DFT results

VNbS4 [Cmmm], at 4 GPa
functional: GGA-PBEsol
lattice parameter a: 8.138 Å
lattice constant b: 8.197 Å
unit-cell edge length c: 3.174 Å
density ρ: 4.268 g/cm3
avg. NN distance r<sub>NN</sub>: 2.306 Å
minimum first-shell distance around Nb: 2.383 Å

TiSiO<sub>4</sub> [P2]
functional: GGA-PBEsol
lattice parameter a: 5.824 Å
lattice constant b: 5.331 Å
unit-cell edge length c: 9.243 Å
density ρ: 2.429 g/cm3
avg. NN distance r<sub>NN</sub>: 1.676 Å
lattice angle β of the conventional cell: 90.03 degrees